Simulation summary

* rhombohedral InGaZnO4 (R3m) with Ta substituting for 11.1% of the Ga (1.4×10²¹ dopants per cm³), crystal with Ga and Zn in separate layers, periodic array of neutral dopants, at the undoped r2SCAN lattice, site symmetry m, no spin-orbit coupling: LAK on r²SCAN geometries (remark: not checked against measurements; another form is close in energy, and other methods may prefer it) mean energy of the lowest Ta d level in the conduction band above the valence band edge 4.14 eV, bottom of the lowest Ta d level in the conduction band, above the valence band edge 3.99 eV, upper edge of the lowest Ta d resonance inside the conduction band, referenced to the VBM 4.18 eV, percent occupancy of the lowest Ta d resonant level in the conduction band 0.0 %, Ta character of the lowest Ta d-derived conduction-band level 63 %